RPBE predicts that the (0001) face of CoNi4Cu11 in #160 (slab: large) has an Ead of H using RPBE of -0.20 eV, an Ead of S using RPBE of -0.96 eV and a difference in energy of adsorption (H minus S) at the GGA-RPBE level of 0.76 eV.